## O-vacancy defect near the interface of an amorphous Al2O3 film on amorphous InGaZn4O7, depth in a-InGaZn4O7 = 6.4 Å, relative to interface 1
hybrid DFT (HSE06) results
remark: one site in one model; the glass itself may hold the carrier; a lower structure may be missing; this method missed its lab check
Fermi level above the amorphous InGaZn4O7 VBM at which charge states +2 and 0 have equal formation energy: 2.10 eV

## the reaction SiHCl* → SiCl* + H* on Co/Si-terminated CoSi2(110)
harmonic transition-state theory on optB88-vdW//rev-vdW-DF2 results
remark: the same calculation in rev-vdW-DF2 missed its lab check on barriers
lg(k_fwd/s⁻¹) at 200 °C: 11.8
lg(k_fwd/s⁻¹) at 300 °C: 12.0
lg(k_fwd/s⁻¹) at 400 °C: 12.2
base-10 logarithm of the per-site reverse rate constant in s⁻¹ at 300 °C and unit coverages: 9.4

## SiH3N(C(CH3)(NCH3))(CH3) adsorbed on Si-terminated NiSi2(111)
r2SCAN+rVV10//rev-vdW-DF2 results
remark: the same calculation in rev-vdW-DF2 missed its lab check on binding energies
ΔG_ads (harmonic approximation, 200 °C, 10 Pa): 0.28 eV
ΔG_ads (harmonic approximation, 300 °C, 10 Pa): 0.59 eV
ΔG_ads (harmonic approximation, 400 °C, 10 Pa): 0.88 eV

## the reaction HfHCl* → HfCl* + H* on Hf/N-terminated HfN(100)
optB88-vdW//rev-vdW-DF2 results
remark: the same calculation in rev-vdW-DF2 missed its lab check
forward activation barrier from the adsorbed reactant: 1.38 eV

## a-GaZnO (Ga:Zn = 1:1), O atom (bonded to 1 Ga and 2 Zn; 3.78 Å from the defect) at an O vacancy (charge +2; the missing O was bonded to 1 Ga and 3 Zn; nearest metals Ga at 2.5 Å, Zn at 2.6 Å, Zn at 2.7 Å, Zn at 2.8 Å and Ga at 3.6 Å)
DFT (r2SCAN) results
remark: not checked against measurements; a learned potential made the glass; includes a lasting rearrangement of the glass; without the cell's charged background, about 0.2 eV higher per unit of positive charge; with the core hole its sign may differ
ΔE_B(O 1s, initial state) with respect to the pristine-film O average: -0.32 eV
change in the atom's initial-state O 1s binding energy on introducing the defect: 0.21 eV

## B2 RhBe, J ⟂ [001] within the (110) surface plane, single crystal, Fuchs-Sondheimer-type diffuse surfaces with p = 0
r2SCAN + a Boltzmann size-effect model results
remark: not checked against measurements; its bulk resistivity comes from a calculation that missed its lab check
ρ_film (5 nm, 295 K): 11.8 μΩ cm
ρ_film (10 nm, 295 K): 8.89 μΩ cm
ρ_film (20 nm, 295 K): 7.37 μΩ cm

## α-quartz silica, Ag at an interstitial site, charge 0, spin 1/2, about C2 symmetry, nucleus: O with 2 Si at 1.62 to 1.63 Å, 2.96 Å from the atom with the most spin, mean of 2 alike
r2SCAN on HSE06 geometries results
remark: this charge is never the stable one; in a test radical the isotropic part was over 25% off the all-electron value
isotropic hyperfine interaction with the oxygen-17 nucleus: -15.0 MHz
uniaxial hyperfine constant b of the oxygen-17 nucleus (A∥ = a + 2b): -0.93 MHz

## WO2I2 on W(110)
rev-vdW-DF2 results
remark: some starts fell apart, so it may be short-lived
minimum W-W bond length between adsorbate and surface: 2.65 Å
shortest interfacial I–W bond, adsorbate I to surface W: 2.86 Å
shortest interfacial O–W bond, adsorbate O to surface W: 1.98 Å
r_max(W–I), adsorbate-internal bonds: 3.18 Å
r_max(W–O), adsorbate-internal bonds: 1.88 Å

## fluorine–chromium neutral-atom pair in isolation, lowest electronic state found, head-on collision, vs. center-of-mass energy
scalar-relativistic MP2 results
remark: not checked against measurements
internuclear separation at closest approach for E = 1 eV: 1.328 Å
internuclear separation at closest approach for E = 3 eV: 1.280 Å
internuclear separation at closest approach for E = 10 eV: 1.167 Å
internuclear separation at closest approach for E = 30 eV: 0.991 Å
internuclear separation at closest approach for E = 100 eV: 0.752 Å
internuclear separation at closest approach for E = 300 eV: 0.565 Å

## a-InGaZnO4 obtained at a quenching rate of 3 K ps⁻¹, H atom (neighbours Zn at 1.66 Å (which has 4 O); nearest O at 2.10 and 2.19 Å) at interstitial H (charge 0; as H on metal; nearest metals Zn at 1.7 Å, Ga at 2.2 Å, Ga at 2.7 Å, In at 2.9 Å and Zn at 3.2 Å)
HSE06 on r2SCAN geometries results
remark: a learned potential made the glass; this form is never the stable one in HSE06
isotropic hyperfine constant A_iso of ¹H: 867 MHz
principal value of A(¹H) with the smallest magnitude: 864 MHz
¹H A-tensor principal value (middle by absolute value): 866 MHz
A_max(¹H) (hyperfine principal value of largest magnitude): 869 MHz

## V_OH defect (one H inside an O vacancy) in amorphous In2O3, site average
DD-PBE0 results
remark: a learned potential made the glass; not checked against measurements; in r2SCAN it would probably ionise first at most sites
lowest E_m for one H jump from metal to metal, charge +1: 1.77 eV

## SiFN(CH3)2* → N(CH3)2* + SiF* step on Si-terminated RhSi(011), MnP prototype, with b < a < c
harmonic transition-state theory on RPBE//rev-vdW-DF2 results
remark: a lower minimum than the products' lies just after the saddle
base-10 logarithm of the per-site reverse rate constant in s⁻¹ at 300 °C and unit coverages: 10.1

## symmetric Σ5 [001] tilt grain boundary on the (310) plane of CsCl-type NiAl containing Ta in place of Ni, solute coverage 1.29 atoms/nm²
PBEsol + Landauer transport results
remark: the same calculation in r2SCAN missed its lab check on pure metals' clean boundaries; may not be converged
ΔRA relative to the clean boundary: 0.39 fΩ m²
Sharvin-corrected specific resistance: 0.946 fΩ m²
1 − T̄ (T̄ = mean electron transmission probability): 48.8 %
Landauer conductance per unit cross-sectional area: 0.5154 ×10¹⁵ S/m²

## clean TiN(100), reaction phenol → C6H5O* + H* (by C-H scission, with the H going to the surface's N), 1.16 nm² supercell
r2SCAN+rVV10 results
remark: this method missed its lab check on barriers
energy barrier with respect to the adsorbed state: 1.33 eV
E_TS − E(separated reactants): 0.21 eV

## a vacancy of O at the head-to-tail 90° domain wall on (101) in tetragonal PbTiO3, charge +2, defect at (0.5, 0.5, 0) of the non-polar parent's cell, one defect per 89 Å² of wall
PBEsol on r2SCAN+rVV10 geometries results
remark: not checked against measurements; the periodic cell distorts the wall's potential step; uncorrected for its images' field, which can attract the wall; a lower bound
overall energy barrier for the domain wall to pass the defect, easier direction: 0.194 eV
maximum cumulative energy rise as the domain wall passes the defect, harder direction: 0.459 eV

## gaseous GeF(NH2)2⁺, singlet, cation of: diamidofluorogermanium
ωB97X-D3(BJ) results
zero point energy (ZPE): 1.493 eV
lowest vibrational frequency in the harmonic approximation: 186 cm⁻¹
highest harmonic frequency ω_max: 3696 cm⁻¹

## NH2 adsorbate on dimerized Si0.5Ge0.5(100), 2×1 reconstruction, every dimer atom carrying exactly one H, associative (non-dissociative) adsorption at 0.82 nm⁻²
ωB97M-V//r2SCAN+rVV10 results
remark: not checked against measurements; one random arrangement of the alloy; a bond of the surface opens
adsorption energy, defined as E(adsorbate/surface) − E(surface) − E(free adsorbate): -1.99 eV

## gaseous Fe(CO)3(SMe2)⁻, doublet, anion of: tricarbonyl(dimethyl sulfide)iron
ωB97X-D3(BJ) results
q_Hirshfeld(Fe): -0.20 e
lowest net charge of one carbonyl ligand from Hirshfeld population analysis: -0.30 e
most positive Hirshfeld charge on a single CO ligand: -0.26 e
Hirshfeld charge on the dimethyl sulfide ligand: 0.05 e
Hirshfeld spin population on the Fe atom: 0.98
lowest integrated Hirshfeld spin density on a single carbonyl ligand: -0.04

## splitting of adsorbed CN into adsorbed carbon and adsorbed N on Al-terminated RuAl(100)
r2SCAN+rVV10//rev-vdW-DF2 results
remark: not checked against measurements
energy change of the surface reaction, each species adsorbed on its own: 0.89 eV

## hydroxylated monoclinic ZrO2(-111), with 4.5 bridging OH per nm², reaction Ru(chd)(CO)3 → RuC9H8O3* (in which its C bonds to the surface's O; Ru(chd)(CO)3 = tricarbonyl(1,3-cyclohexadiene)ruthenium), 1.33 nm² cell
optB88-vdW//r2SCAN+rVV10 results
remark: r2SCAN+rVV10 missed its lab check on barriers
energy barrier with respect to the adsorbed state: 0.92 eV
E_TS − E(separated reactants): 0.02 eV

## slab model of the orthorhombic Pca21 HfO2 (011) surface (free-standing, 8 cation layers), P ∥ c, 5 H2O(ads) per face, 37 Å² cell
r2SCAN+rVV10 results
remark: not checked against measurements
effective coordination number CN_eff for cation plane 1, starting from the surface with positive polarization charge: 6.6
effective coordination number CN_eff for cation plane 2, starting from the surface with positive polarization charge: 6.9
effective coordination number CN_eff for cation plane 3, starting from the surface with positive polarization charge: 6.6
effective coordination number CN_eff for cation plane 4, starting from the surface with positive polarization charge: 6.5
effective coordination number CN_eff for cation plane 5, starting from the surface with positive polarization charge: 6.5
effective coordination number CN_eff for cation plane 6, starting from the surface with positive polarization charge: 6.6

## aqueous cleavage of the Sn-O bond of Sn(OH)3-OGa(OH)2(H2O) (a cluster model of an oxide of In, Ga, Zn or Sn, such as IGZO or ITO) by F⁻, microsolvated by 3 extra waters, 1 mol/L etchant, metal binds the entering ligand first
PBE0-D3(BJ)/SMD//B3LYP-D4 results
remark: this method missed its lab check; includes the metal's uptake of water; the metal may hold too few waters; forms with a further bridge, which can be much lower, were left out
reactant-complex free energy at 25 °C, referenced to the free reactants: -56.2 kJ mol⁻¹
Gibbs free energy of the first transition state (Sn-F bond formation and H transfer) relative to the separated reactants at 25 °C: -23.5 kJ mol⁻¹
Gibbs free energy change from the separated reactants to the bond-intact intermediate bearing a new non-water ligand on the metal center at 25 °C: -73.8 kJ mol⁻¹
Gibbs free energy change ΔG on going from the separated reactants to the second TS (Sn–O scission) at 25 °C: -30.6 kJ mol⁻¹
ΔG of the product complex vs. separated reactants (25 °C): -59.6 kJ mol⁻¹

## gas-phase reaction SiH2I2 → SiHI + HI
ωB97M(2)//PBE0-D3(BJ) results
remark: the same calculation in ωB97M-V missed its lab check on main-group barriers; the saddle lies below the separated products
ΔH‡(298 K), single step: 246.4 kJ mol⁻¹

## the reaction N(CH3)2* → CH3NCH2* + H* on Si-terminated IrSi(011) (axes b < a < c)
RPBE//rev-vdW-DF2 results
remark: not checked against measurements
energy change of the surface reaction, each species adsorbed on its own: 0.53 eV

## the gas-phase dissociative electron attachment e⁻ + SnH2(CF3) → SnH2 + CF3⁻
CCSD(T)//ωB97X-D3(BJ) results
remark: not checked against measurements
reaction threshold energy from thermochemistry at 0 K: -0.11 eV

## molybdenum (Mo) (Im-3m), substitutional-interstitial Ti-N pair (Ti on the Mo site), 108-site cell, d_pair = 3.52 Å, 2 host neighbors in common, CN(N–Mo) = 6
PBEsol on rescaled r2SCAN geometries results
remark: not checked against measurements; the interaction reaches far, so further shells and periodic images may matter
binding energy of the complex (positive if association is favoured): 0.078 eV

## the gas-phase ion-pair formation e⁻ + PH2(SH) → PH(SH)⁺ + H⁻ + e⁻
B2GP-PLYP-D3(BJ)//ωB97X-D3(BJ) results
remark: not checked against measurements
reaction threshold energy from thermochemistry at 0 K: 10.69 eV

## slab model of the orthorhombic Pca21 Hf0.5Zr0.5O2 (101) surface (free-standing, 8 cation layers), polar axis c, Hf and Zr in alternate planes, at +3% biaxial strain, with 1 × (OH⁻ added on the positive face and H⁺ added on the negative face) per 39 Å² cell
r2SCAN+rVV10 results
remark: not checked against measurements
mean M–(μ_2-O) bond distance on the face with positive bound charge: 1.98 Å
average Bader charge of 2-fold coordinated O on the positive polar surface: -1.23 e
mean M–(μ_3-O) bond distance on the face with positive bound charge: 2.13 Å
average Bader charge of 3-fold coordinated O on the positive polar surface: -1.31 e
average cation–OH bond length for 1-fold coordinated OH on the positive polar surface: 1.94 Å
mean atoms-in-molecules (AIM) charge of OH linked to 1 cation on the positively poled face: -0.63 e

## oxygen vacancy with incorporated nitrogen near the interface between amorphous Al2O3 and the amorphous InGa3Zn2O8 beneath it, depth in a-Al2O3 = 0.7 Å, relative to interface 1
DFT (r2SCAN) results
remark: one site in one model; shallow levels aren't counted; includes a wider rearrangement of the stack; a charge that is stable in HSE06 wasn't tried in r2SCAN
stable charge state at the VBM of amorphous InGa3Zn2O8: 1 e
defect charge state with the Fermi level at the conduction band edge of amorphous InGa3Zn2O8: -1 e

## H-terminated Si(100)-(2×1), one H per surface dimer atom, reaction Si-H* + Hf(NEtMe)4 → Si-Hf(NEtMe)3* + HNEtMe (Hf(NEtMe)4 = tetrakis(ethylmethylamido)hafnium), 1.18 nm² supercell
optB88-vdW//r2SCAN+rVV10 results
remark: not checked against measurements
ΔE_r for forming the adsorbed products from the non-interacting reactants: -0.68 eV
ΔE_r for non-interacting reactants going to non-interacting products: -0.35 eV
energy cost of desorbing the volatile by-product: 0.33 eV

## Si at the coincidence interface of Cu(111) with C-terminated 3C-SiC(-1-1-1), one solute atom per 0.72 nm², matched at 13:9 surface cells, rotated by 13.9°, SiC strained by -1.4% and -1.4%
RPBE results
remark: the same calculation in r2SCAN missed its lab check; an idealized interface, with no sites tried inside the SiC
free-surface minus interface segregation energy per solute atom (Rice-Wang, negative = embrittling), with the solute on the Cu fracture surface: 0.24 eV

## clean (111) facet of Cu, tricarbonyl(trimethylenemethane)ruthenium adsorbed on a full inhibitor layer of hexafluoroacetylacetone (enol) (bound by Hhfac → C5HO2F6* + ½ H2; 2.7 per nm²), cell footprint 1.48 nm², gas pressure set to 10 Pa
transition-state theory on rev-vdW-DF2//r2SCAN+rVV10 results
remark: not checked against measurements; with estimated vibrations
log10(equilibrium coverage) of the molecularly adsorbed species at 250 °C, as a fraction of sites and with reactions neglected: -11.5